Simulation summary

1. methylated amorphous SiO2 (a model of SiOCH), with 2.8 Si-CH3 and 1.4 OH per nm², reaction O-H* + MoOF4 → O-MoF4(OH)*, 1.45 nm² cell: HSE06-D3(BJ)//r2SCAN+rVV10 (remark: r2SCAN+rVV10 missed its lab check on barriers; a higher saddle may lie on the way; an unconfirmed saddle; one patch of a glass that a learned potential made; the slab may have a lower form) surface reaction barrier starting from the adsorbed state 1.62 eV, transition-state energy relative to the separated reactants 0.75 eV
2. H-covered Si(001)-2×1 with unrebonded SB steps, reaction BCl3(g) + H* → BCl2* + HCl(g) (exchange with a surface group; the two bonds swap partners) at a surface Si atom at a step's edge, surface cell area 4.73 nm²: RPBE//r2SCAN+rVV10 (remark: not checked against measurements) barrier height referenced to the adsorbed state 2.44 eV, transition-state energy relative to the separated reactants 2.65 eV, reverse activation energy from the adsorbed products 1.50 eV, Ea,overall incl. desorption (largest energy increase from any state to a later one) 2.65 eV
3. otherwise saturated H/Si(001)-(2×1) surface, reaction F* + H* → HF(g) (recombinative desorption) at the two atoms of one dimer (Si-F and Ge-H), 2.36 nm² surface cell: RPBE//r2SCAN+rVV10 (remark: r2SCAN+rVV10 missed its lab check on barriers) activation energy 2.34 eV, reverse activation energy relative to the adsorbed products 0.11 eV, overall ΔE‡ including the desorption step (greatest rise from any state to any that follows it) 2.34 eV